DFT results

The etch step *Al + *OH + HCl(g) + H2O(g) → *Al-Cl + H2O(g) + H2O(g) (HCl turning OH into H2O, with H2O as the proton's relay) on hydroxylated α-Al$_{2}$O$_{3}$(1$\bar{1}$02) with surface densities of 4.1 nm⁻² terminal OH and 4.1 nm⁻² bridging OH (computational cell spanning 1.22 nm² in the surface plane) was studied in r2SCAN+rVV10 (remark: not checked against measurements; a better way to the gas may need less; the path is probably at a poor site), where its desorption energy of both gaseous products equals 2.32 eV. The etch step *Ga + *OH + HF(g) + NH3(g) → *Ga-F + H2O(g) + NH3(g) (HF turning OH into H2O, with NH3 as the proton's relay) on hydroxylated β-Ga$_{2}$O$_{3}$(010) with 5.8 terminal and 5.8 bridging OH per nm² (computational cell spanning 1.37 nm² in the surface plane) was studied in rev-vdW-DF2//r2SCAN+rVV10 (remark: not checked against measurements; a better way to the gas may need less), where its desorption energy of both gaseous products equals 2.05 eV.